r2SCAN+rVV10 gives the etch step (*Si)2(*SiF)CF + HF(g) → (*Si)2CHF + *SiF2 (HF breaking the C-Si dimer bond; C in place of the reacting Si atom) on Si(100)-(2×1), with one F on each dimer atom (1.18 nm² cell) a zero-point correction to the adsorption energy before reaction of 0.07 eV and a zero-point correction to the reaction energy (from the separated reactants to the product) of 0.13 eV.